Calculated properties

r²SCAN run on interstitial Zn near the interface of amorphous SiO2 on amorphous InGaZnO4 (model 2), site in a-SiO2 at 0.7 Å from interface no. 1, coordinated by 4 O in the +2 state and by 4 O in the 0 state (remark: one site in one model; one charge is only metastable; includes a wider rearrangement of the stack; not converged with the cell's size; the same calculation in HSE06 missed its lab check) finished: E_t − E_v (+2/+1), a-InGaZnO4 = 1.74 eV